* Co2NiAl3 (P4/mmm): DFT (PBEsol) volume 11.4 Å³ per atom
* Pd$_2$Ga$_3$ (#164), same cell size and shape as Pd$_2$Al$_3$: HSE12s theoretical band gap 0.00 eV
* Ti$_4$Pt$_4$In$_2$BiSb (#82), +1.5% strain applied along the [110] axis: DFT (PBEsol) (remark: doubtful) static dielectric constant 27.9
* MoRu2Ni (P-6m2): DFT (r2SCAN) density of states within about 0.2 eV of the Fermi level 1.271 states/eV per atom, mean Fermi velocity 3.198 10⁵ m/s, Drude plasma energy (mean over directions) 6.024 eV, Drude plasma energy (in the basal plane) 6.322 eV, Drude plasma energy (along c) 5.378 eV, resistivity times mean free path, ρλ (mean over directions) 5.822 10⁻¹⁶ Ω m²
* Ca4Co4BCSi2 (C2/m): DFT (PBEsol) longitudinal speed of sound in a polycrystal 6.100 km/s, transverse speed of sound in a polycrystal 3.110 km/s, elastic Debye temperature 403.7 K
* ZrTa2Si2 (P4/mbm): DFT (r2SCAN) formation energy -0.68 eV per atom
* CoSi (#62), +1% strain applied along the [010] axis: OFR2 density of states within about 0.2 eV of the Fermi level 0.549 states/eV per atom, energy relative to the unstrained cell 0.468 meV/atom, uniaxial stress, positive in tension 1.405 GPa
* HfAuAl (#216): DFT (PBEsol) mean electron effective mass 0.31 electron masses
* Sn2SiGe5 (Cm), +2% biaxial strain in the (001) plane: PET-MAD-S 1.6 (machine-learned potential) (remark: without LO-TO splitting) highest zone-center phonon frequency 362 cm⁻¹
* Ba$_2$CaMgN$_8$ (#5): hybrid DFT (HSE06) bulk modulus 37 GPa
* Sc$_2$Co$_3$Ga (#166), +1% strain applied along the [1-100] axis: DFT-LDA volume 13.2 Å³ per atom
* Ba2HgO2Cl2 (C2/m): DFT (r2SCAN) lowest optical phonon at the zone centre (negative if imaginary) 71.45 cm⁻¹, mean electronic relative permittivity 3.373, long-wavelength refractive index (mean over directions) 1.837